We ran HISS on Zn substituting for Cd (ZnCd) (site 1 of 3) in rhombohedral Cd₃Hg₂S₂Se₃ [R3m] (Zn doping level: 16.7%) and found that its calculated maximum gap around the Fermi energy is 1.212 eV and its calculated electronic gap between occupied and empty levels is 1.212 eV.